Computed values

## monoclinic ZrO2, N dopant on an O site adjacent to a Ta dopant on a Zr site, +1 charge state, spin-1/2, at the O site with 3 Zr neighbors at an average distance of 2.09 Å, near-C1 symmetry
r2SCAN on HSE06 geometries results
remark: this charge is never the stable one
total nitrogen spin population: 0.82 electrons
total oxygen spin population: 0.21 electrons
total tantalum spin population: -0.02 electrons
total zirconium spin population: -0.01 electrons